Calculated properties

| compound | space group | system | method | remark | result |
|---|---|---|---|---|---|
| Hf2Sn2S5Se3 | Pm | As substituting for S (site 2 of 5), 1 in 10 | PET-OMat-S+D3(BJ) (machine-learned potential) | - | substitution energy 2.8 eV |
| CrCdTlCl₆ | P312 | (11-20) slab, 13.0 Å film | optB88-vdW | - | net moment 0.3 μB per atom |
| TaWS3Se | P1 | Cl substituting for Se (next to 2 Ta and 1 W), 1 in 4 | r2SCAN+D3(BJ) | - | density of states within about 0.4 eV of the Fermi level 0.339 states/eV per atom |
| PtIr₉W₂ | P4/mmm | neutral antisite W on the Ir sublattice (WIr) (site 3 of 4), 48-atom cell, from the pure elements | r2SCAN+SOC | doubtful: it includes the strain energy of another functional's geometry | defect formation energy 0.5 eV |
| SnSc₄Se₂S | Imma | - | DFT (r2SCAN) | - | energy of formation -1.6 eV per atom |
| InFrO₂ | I-42d | (110) slab, 11.2 Å film | hybrid DFT (HSE06) | - | electron affinity 2.5 eV |
| RhV₇ | I4/mmm | - | hybrid DFT (HSE06) | doubtful: it includes the strain energy of another functional's geometry | energy of formation -0.3 eV per atom |
| Mo₂NbS₅Se | Cm | - | PET-OMAD-S (machine-learned potential) | doubtful: it includes the strain energy of another functional's geometry | energy of formation -1.0 eV per atom |